Calculations on SrCePuN₃ (space group P2₁/m) with DFT (r2SCAN) yield a net magnetic moment μ of 0.83 μB/atom.
Calculations on Rh₂FeGe (space group I4/mmm) with DFT (r2SCAN) yield a net magnetic moment μ of 1.03 μB/atom. In the lab, Rh2FeGe (phase not stated) shows a saturation moment per atom of 0.547 μB (77 K, in 3 kOe).
With r2SCAN+U, we obtain for FeGaSbO₆ (space group C2/c) a net magnetic moment μ of 0.11 μB/atom.
Calculations on orthorhombic copper(II) tantalate (space group Pmmm) with r2SCAN+U yield a net magnetic moment μ of 0.00 μB/atom.
With DFT (r2SCAN), we obtain for Ti6Mn5Pt (space group Immm) a net magnetic moment μ of 0.20 μB/atom.
With r2SCAN+rVV10, we obtain for C₁₄H₁₀MnN₆Ni (space group C2/m) a net magnetic moment μ of 0.00 μB/atom.
Calculations on Ra₂GdSbO₆ (space group Fm3̄m) with DFT (r2SCAN) yield a net magnetic moment μ of 0.70 μB/atom.
Calculations on Zr₄Ir₇Ga₆ (space group Im3̄m) with DFT (r2SCAN) yield a net magnetic moment μ of 0.05 μB/atom.
With DFT (r2SCAN), we obtain for PtVO₄ (space group I4₁md) a net magnetic moment μ of 0.00 μB/atom.
With r2SCAN+U+rVV10, we obtain for AgCuNpCl₆ (space group P3̄1c) a net magnetic moment μ of 0.33 μB/atom.
With r2SCAN+rVV10, we obtain for La₃ScSb₂ (space group Immm) a net magnetic moment μ of 0.50 μB/atom.
Calculations on KEuPS₄ (space group P2₁/m) with r2SCAN+rVV10 yield a net magnetic moment μ of 1.00 μB/atom.